Within RPBE//rev-vdW-DF2, Ta(NH)Br* → Ta(NH)* + Br* on the N-terminated ε-TaN(10-11) surface (remark: this method puts whole depositions too far uphill) is found to have a ΔrE for separately adsorbed species of 0.50 eV.
pseudomorphic V/Al(100) (2 monolayers) was studied in r²SCAN+rVV10, where its WF equals 3.68 eV, its d_min(first layer–Al_sub) equals 2.71 Å, its absolute value of the Hirshfeld-projected spin moment per atom, top layer equals 1.96 Bohr magnetons and its first moment of the top layer's d-projected DOS relative to EF equals 0.60 eV.
Within rev-vdW-DF2//r²SCAN+rVV10, the reaction Sn* + NbF5(g) → [1 Nb in Sn's place, with 1 F adsorbed]* + SnF4(g) at a top Sn atom (originally bonded to 5 O) on clean SnO2(110) (rutile) (1.29 nm² cell) (remark: not checked against measurements; sensitive to the slab's thickness) is found to have an energy change of the conversion reaction of 0.74 eV.
A surface N atom (bonded to 3 H and Si; donating an H bond to N; 0.8 Å below the adsorbate-free surface's top heavy atom) beside intact adsorbed SiCl4 on amorphous Si3N4 slab terminated by NH2 (4.3 nm⁻²) and NH (4.3 nm⁻²) (coverage 0.86 per nm²) was studied in PBEsol ΔSCF on r²SCAN+rVV10 geometries (remark: its lab check passed, but had no case like this; one small patch, and a learned potential made the glass; the surface is metastable, as it has a lower form; a bond of the surface opens), where its N 1s XPS binding energy referred to the vacuum level of the surface before adsorption and calibrated to a single measured peak equals 404.17 eV and its N 1s binding energy shift relative to the substrate peak equals 3.01 eV.
Within HSE06 on r²SCAN+rVV10 geometries, a (111)-stacked superlattice of perovskite-structured SrTiO3 and BaTiO3 (2 and 2 cation planes in turn, stress-free) (remark: not checked against measurements) is found to have a relative energy ΔE referenced to 0.5 perovskite SrTiO3 and 0.5 perovskite BaTiO3 of 29.2 meV per formula unit.
BF2 on Ir(211) was studied in RPBE//rev-vdW-DF2 (remark: the same calculation in rev-vdW-DF2 missed its lab check), where its formation energy relative to HF(g), BH3(g) and H2(g) equals -3.34 eV.
Within r2SCAN, an O atom (bonded to 2 Ga and 1 Zn at 1.86 to 2.00 Å) in melt-quenched amorphous InGaZnO4 (quench rate 3 K/ps) (defect-free, quenched sample 8) (remark: such values missed their lab check; a learned potential made the glass) is found to have a ¹⁷O NMR quadrupolar coupling parameter C_Q of 5.28 MHz and an EFG tensor asymmetry of 0.57.
Within transition-state theory on optB88-vdW//r²SCAN+rVV10, the reaction BuSH → SBu* + H* (by S-H scission; BuSH = butanethiol) on bare Ru(10-10) surface (0.92 nm² cell, gas at 10 Pa) (remark: r2SCAN+rVV10 missed its lab check on sticking probabilities; an upper limit; its electronic state is in doubt; no saddle was found; r2SCAN+rVV10's magnetism here may be an artefact) is found to have a log10 of the reaction probability per impingement at T = 250 °C of 0.0.
Within rev-vdW-DF2, Zn(C2H5)(dmap) adsorbed on Cu(111) (dmap: 1-dimethylamino-2-propoxide) (remark: this method missed its lab check) is found to have a binding energy to the surface (negative if bound) of -1.51 eV and a formation energy relative to Zn(s), CH4(g), H2O(g), NH3(g) and H2(g) of 4.89 eV.
Within r2SCAN, interstitial Rh in diamond cubic Si (space group Fd-3m) (net spin 2 μB at charge +1 and 1 μB at charge 0) (remark: this method missed its lab check) is found to have a (+/0) thermodynamic transition level above the valence band edge of 0.01 eV and a donor ionization energy (+/0) of 0.76 eV.
Within r2SCAN, the F-decorated •Si≡Si_3 center in the near-interface region of a HfO2/Si(001) stack (0.6 Å into the Si from interface 1, the upper (001) face of Si against HfO2) (remark: one site in one model; the site was built around H, so may be tight; a lower structure may be missing; not checked against measurements) is found to have a binding energy Eb referenced to an isolated F atom, positive for a bound state, with the defect charge unchanged at 0 of 5.46 eV, a binding energy referenced to a single F atom in vacuum (p-type limit with EF at the Si VBM, positive for exothermic binding) of 5.46 eV, an energy gained on binding a free fluorine atom when the Fermi level lies at silicon mid-gap of 5.46 eV and a binding energy referenced to a single F atom in vacuum (n-type limit with EF at the Si CBM, positive for exothermic binding) of 5.33 eV.
Within RPBE//rev-vdW-DF2, the reaction SiBrCl2* → SiBrCl* + Cl* on Si-terminated Mo3Si(110) is found to have an activation energy (Ea) relative to the adsorbed reactant state of 0.44 eV.
The band of the symmetric C-H stretch of CH3 bonded to N (4 modes per cell) at the reacting site before the step O-H* + O-Hf(C5H5)(NMe2)2* → (O)2Hf(C5H5)(NMe2)* + HNMe2 (earlier: HfCp(NMe2)3 binds at O-H and loses NMe2 as HNMe2) on a-SiO2 (4.1 OH/nm²) (1.5 nm² cell) was studied in PBEsol (remark: such values missed their lab check in r2SCAN+rVV10; one small patch, and a learned potential made the glass), where its ω_harm (intensity-weighted mean) equals 2885 cm^-1.
the aqueous conversion of [CoF2(H2O)4]⁺ (octahedral, singlet) to [CoF2(H2O)4]⁺ (octahedral, quintet) was studied in r²SCAN-D4/SMD//B3LYP-D4 with no outer waters (remark: not checked against measurements), where its ΔG⦵ at 25 °C equals -16.8 kJ mol⁻¹.
Within transition-state theory on CCSD(T)//PBE0-D3(BJ), the gas-phase reaction B(NEt2)3 → BH(NEt2)2 + EtN=CHMe (remark: not checked against measurements) is found to have a decadic logarithm of k∞ in s⁻¹ at a temperature of 200 °C of -17.4, a decadic logarithm of k∞ in s⁻¹ at a temperature of 300 °C of -11.8 and a decadic logarithm of k∞ in s⁻¹ at a temperature of 400 °C of -7.9.
single Ca atom on freestanding monolayer h-BN with a divacancy was studied in RPBE on r²SCAN+rVV10 geometries (remark: not checked against measurements; leaving the opening costs more), where its barrier to cross the sheet from its landing position equals 2.30 eV.